Simulation summary

amorphous GaZnO_x (Ga/Zn = 5/1), Ga atom (bonded to 4 O; 3.09 Å from the defect) at an O vacancy (charge +2; the missing O was bonded to 3 Ga; nearest metals Ga at 2.2 Å, Ga at 2.5 Å, Ga at 2.6 Å, Ga at 3.1 Å and Zn at 3.1 Å) by LAK on r2SCAN geometries (remark: such values missed their lab check; a learned potential made the glass) → ⁷¹Ga quadrupolar coupling constant C_Q 13.4 MHz
amorphous InGaO_x (In/Ga = 1/5), Ga atom (bonded to 4 O; 3.75 Å from the defect) at interstitial H (charge -1; as H on metal; nearest metals Ga at 1.6 Å, Ga at 2.3 Å, Ga at 2.4 Å, Ga at 2.8 Å and Ga at 3.0 Å) by LAK on r2SCAN geometries (remark: such values missed their lab check; a learned potential made the glass; usually not the lowest form at this charge) → ⁷¹Ga quadrupolar coupling constant C_Q -20.9 MHz